crystal, system, functional, remark, result
transition state of the gas-phase abstraction Ni(dmap)2 + CH3 → Ni(CH3N(CH2)CH2CH(CH3)O)(dmap) + CH4, doublet path; dmap: 1-dimethylamino-2-propoxide, ωB97X-D3(BJ), spin-contaminated, C-H distance (breaking bond) 1.31 Å; C-H Mayer bond order (breaking bond) 0.54; C-H distance (forming bond) 1.40 Å; C-H Mayer bond order (forming bond) 0.52
reactant complex of the gas-phase abstraction Rh(C2H4)2(acac) + F → Rh(CH3C(O)CHC(CH2)O)(C2H4)2 + HF, doublet; acac: acetylacetonate, ωB97X-D3(BJ), -, C-H distance (bond that the reaction breaks) 1.10 Å; C-H Mayer bond order (bond that the reaction breaks) 0.95; F-H distance (bond that the reaction forms) 4.18 Å; F-H Mayer bond order (bond that the reaction forms) 0.00
reactant complex of the gas-phase abstraction Ru(cymene)(tmm) + CH3 → Ru(cyclo[C(CH(CH2)(CH3))CHCHC(CH3)CHCH])(tmm) + CH4, "doublet; cymene: p-cymene, tmm: trimethylenemethane", ωB97X-D3(BJ), -, C-H distance (bond that the reaction breaks) 1.10 Å; C-H Mayer bond order (bond that the reaction breaks) 0.96; C-H distance (bond that the reaction forms) 3.81 Å; C-H Mayer bond order (bond that the reaction forms) 0.00
transition state of the gas-phase abstraction Sb(N(CH3)2)3 + CH3 → Sb(CH3NCH2)(N(CH3)2)2 + CH4, on the S = 1/2 spin surface, ωB97X-D3(BJ), -, C-H distance (breaking bond) 1.27 Å; C-H Mayer bond order (breaking bond) 0.61; C-H distance (forming bond) 1.48 Å; C-H Mayer bond order (forming bond) 0.43